Computed values

According to r²SCAN ΔSCF, an O atom (bonded to 3 W at 2.01 to 2.19 Å; 3.2 Å from the defect's centre; 1.1 Å outside the electrode's outer plane) at La on Hf's site (2.7 Å into the monoclinic HfO2(010) from the electrode's outer plane) in a stack of monoclinic HfO$_2$(010) sandwiched between W(110) electrodes with 5.6 additional O atoms/nm² (remark: atoms' shifts narrowly missed their lab check; one small model of the interface; includes a wider rearrangement of the stack; atoms move off their sites; the shift's zero is unsure by a few tenths of an eV) has an O 1s binding energy shift referenced to the average in defect-free monoclinic HfO$_2$(010) at 3–5.5 Å from the metal of -0.48 eV.
According to r²SCAN ΔSCF on HSE06 geometries, an O atom (bonded to 1 P at 1.60 Å and 1 Ge at 1.75 Å with an angle of 141°; bonded to the added P; 3.5 Å into the amorphous GeO2 from the interface) at a Ge dangling bond (backed by three O) with P in place of the Ge (charge 0; 5.1 Å into the amorphous GeO2 from the interface) in a stack of nitrided GeO2 on Ge(001) (remark: atoms' shifts narrowly missed their lab check; one small model of the interface) has an O 1s core-level shift relative to the same atom in the defect-free structure of 0.43 eV.
At the r²SCAN ΔSCF level, a Tc-for-Zr substitution in monoclinic zirconium(IV) oxide (No. 14) (charge +3, atom: O with 1 Tc at 1.79 Å and 2 Zr at 2.31 to 2.36 Å, 1.8 Å from the defect) (remark: such values missed their lab check; less sure, as charge may have moved towards the hole) shows a ΔE$_B$(O 1s) relative to the same site in the perfect lattice of 1.87 eV, an O 1s XPS chemical shift vs. the mean of all oxygen sites in the defect-free crystal of 1.65 eV and a final-state term of the O 1s CLS (referenced to the equivalent site in the defect-free bulk) of -0.93 eV.
According to HSE06 ΔSCF on r²SCAN geometries, an O atom (neighbours Ga at 1.85 Å (which has 5 O), Ga at 1.85 Å (5 O), In at 2.07 Å (5 O); 3.45 Å from the defect) at interstitial H (charge -1; as H on metal; nearest metals In at 1.8 Å, Ga at 2.2 Å, Ga at 2.5 Å, Ga at 2.7 Å and In at 2.8 Å) in amorphous In-Ga-Zn oxide (In:Ga:Zn = 1:4:1) (remark: not checked against measurements; a learned potential made the glass; usually not the lowest form at this charge; includes a lasting rearrangement of the glass; without the cell's charged background, about 0.2 eV higher per unit of positive charge) has an O 1s binding energy relative to the average for oxygen in the defect-free film of -0.13 eV.
At the r²SCAN ΔSCF on r²SCAN+rVV10 geometries level, an O atom (bonded to C and Si; one of 2 alike) of intact adsorbed Si(OEt)4 on bare NiSi(010), in the setting Pnma, whose b is the shortest axis (coverage 0.44 per nm²) (remark: not checked against measurements; the thin slab distorts; the surface is metastable, as it has a lower form) shows a core-level O 1s binding-energy shift (relative to O bonded to C and Si in gaseous Si(OEt)4, after adding the adsorbate-free surface's work function) of 1.01 eV, an initial-state part of the O 1s shift (relative to O bonded to C and Si in gaseous Si(OEt)4, after adding the adsorbate-free surface's work function) of 2.43 eV and a final-state (screening) part of the O 1s shift (relative to O bonded to C and Si in gaseous Si(OEt)4, after adding the adsorbate-free surface's work function) of -1.42 eV.
According to PBEsol ΔSCF on r²SCAN geometries, a Ti-for-Hf substitution neighboring a B-for-Si substitution in zircon-type hafnium(IV) silicate (charge -1, atom: O with 1 B at 1.52 Å, 1 Ti at 2.00 Å and 1 Hf at 2.15 Å, 1.5 Å from the defect) (remark: such values missed their lab check) has an O 1s core-level binding energy shift from the defect-free crystal of -0.80 eV.
At the PBEsol ΔSCF on HSE06 geometries level, an O atom (bonded to 1 Zn at 1.95 Å and 2 Hf at 2.09 to 2.16 Å; 3.1 Å from the defect's centre; 0.2 Å into the amorphous HfO2 from the interface) at interstitial O (charge -2; 0.8 Å into the amorphous In3GaZn2O8 from the interface) in a stack of amorphous HfO2 on amorphous In3GaZn2O8 (remark: atoms' shifts narrowly missed their lab check; one small model of the interface; includes a wider rearrangement of the stack) shows an O 1s XPS peak shift toward higher binding energy from the average position inside the amorphous HfO$_2$ before the defect is introduced of -0.22 eV, an O 1s initial-state shift with respect to the average binding energy in the interior of the amorphous HfO$_2$ without the defect of -0.07 eV and a core-hole screening part of the oxygen 1s XPS peak shift from the mean position inside the defect-free amorphous HfO$_2$ layer of -0.15 eV.
At the PBEsol ΔSCF on HSE06 geometries level, an O atom (bonded to 3 Al at 1.73 to 2.03 Å; 3.3 Å from the defect's centre; 2.5 Å into the amorphous Al2O3 from the interface) at a Si dangling bond (backed by two Si and one O) (charge -1; 0.6 Å into the Si from the interface) in a stack of Si(001)–Al$_2$O$_3$ interface (remark: atoms' shifts narrowly missed their lab check; one small model of the interface) shows an O 1s core-level shift relative to the same atom in the defect-free structure of -0.31 eV, an O 1s chemical shift due to initial-state effects, relative to the same atom in the defect-free system of -0.16 eV and a final-state (screening) contribution to the O 1s binding energy shift relative to the same atom in the defect-free structure of -0.15 eV.